Calculated properties

crystal	space group	case	functional	result	expt.
cubic NaBaZnSb	#216	on the lattice of NaBaHgSb	mBJ	me* 0.25 mₑ	-
tetragonal CaTiO3	-	+1.5% uniaxial strain along [110], other dimensions held	SOGGA11	calculated min. direct gap 2.257 eV	unstrained CaTiO3 (orthorhombic perovskite, Pnma): smallest direct gap = 3.5 eV (Gamma-Gamma, approximate)